crystal	symmetry	case	method	remark	result
LuMoO4	C2/c	(11-1) surface, ending in half a plane of O over Mo, from the bulk band edges	r2SCAN+U	-	electron affinity 5.80 eV
Ag3SbSe2S2	C2	Sr on Ag's site, site 2a at 0 0 0	r2SCAN+rVV10 with HSE06 band edges	further charges may be stable	transition level above valence band (+1/0) 1.06 eV; transition level below conduction band (+1/0) 0.02 eV
SbAsSe₃	Pnma	point defect Va_Se, Wyckoff position 4c at (0.5, 0.25, 0.12)	HSE06 hybrid DFT	-	transition level above valence band (+2/-2) 0.78 eV; transition level below conduction band (+2/-2) 0.15 eV
(110) skutterudite SrRu₄Sb₁₂ surface	-	terminated by half a layer of Sb over Ru₂Sb₂	r2SCAN meta-GGA	-	work function 4.65 eV